CrRh (P4/mmm) by r²SCAN+rVV10 → volume 12.5 Å³/atom
Sc5C3N (P6_3mc), +1.5% shear strain between [0001] and [1-100] by r2SCAN (remark: without LO-TO splitting) → highest zone-center phonon frequency 701 cm-1
Cd4S2SeTe (Amm2) by HSE06 → formation energy -0.70 eV/atom
Na5LiCl3Br3 (P1) by HSE06 → mean distance from Na to its 4 nearest neighbours 2.767 Å
TiMoSi2 (Pmm2) by PET-MAD-S 1.6 (machine-learned potential) → formation energy -0.35 eV/atom
beta-Y2Si2O7 (C2/m), +2% biaxial strain in the (001) plane by HISS → calculated band gap 7.18 eV
Sc2InF7 (Cmmm) by HSE06 → calculated band gap 4.86 eV
Sr3CaLi2 (P4/mmm) by SevenNet-0 (machine-learned potential) → lowest optical phonon at the zone centre (negative if imaginary) 39.82 cm⁻¹
Cs2PdH4 (P4_2/mnm), +3.6% uniaxial strain along [001], other dimensions held by r2SCAN → static dielectric constant 6.0
LiScAlBiO6 (R3) by r2SCAN → density 5.815 g/cm³, mean distance to the nearest neighbour 1.971 Å, lattice constant a 5.239 Å, lattice constant c 13.84 Å, mean distance from Sc to its 6 nearest neighbours 2.126 Å, mean distance from Al to its 6 nearest neighbours 1.938 Å
BaPbHf2O6 (Imm2) by r2SCAN → lattice constant a 5.879 Å, lattice constant b 8.301 Å, lattice constant c 5.932 Å, density 9.150 g/cm³, mean distance to the nearest neighbour 2.164 Å, mean distance from Hf to its 6 nearest neighbours 2.090 Å
MgInAlSe4 (I-4) by PBEsol → elastic constant C33 43.48 GPa, elastic constant C44 25.44 GPa, Poisson's ratio (Hill average) 0.285, longitudinal speed of sound in a polycrystal 3.501 km/s, transverse speed of sound in a polycrystal 1.919 km/s, elastic Debye temperature 213.0 K